First-principles data

* SnInAg<sub>6</sub> (Pmm2), Hg at the In position, 1-in-4 replacement: PBE density of states N(E) averaged over approximately E<sub>F</sub> ± 0.4 eV 0.312 states/eV per atom
* ZrW<sub>3</sub>S<sub>8</sub> (P-6m2), Bi at the S position (site 1 of 4), 1-in-24 replacement: GFN1-xTB (tight binding) (remark: doubtful: it relaxed to a cell whose proportions differ from the given one's by over 8%) density of states N(E) averaged over approximately E<sub>F</sub> ± 0.4 eV 0.324 states/eV per atom
* thiospinel Co<sub>2</sub>CuS<sub>4</sub>, Si at the Co position, 25% Si-doped: LAK density of states N(E) averaged over approximately E<sub>F</sub> ± 0.4 eV 0.380 states/eV per atom
* Ni<sub>2</sub>SbTe<sub>2</sub> (P6<sub>3</sub>/mmc): MS2 density of states N(E) averaged over approximately E<sub>F</sub> ± 0.4 eV 0.471 states/eV per atom